Crystal, Symmetry, Functional, Remark, Formation energy [eV per atom]
Mg3PdZn, "C2/m, no. 12", r2SCAN, -, -0.33
A15 Cr3Pt, -, PBEsol, -, -0.02
Ag2Cu7, "Immm, no. 71", LDA, doubtful: it includes the strain energy of another functional's geometry, 0.06
HfTi2PtAu2Al3, "Amm2, no. 38", r2SCAN, -, -0.76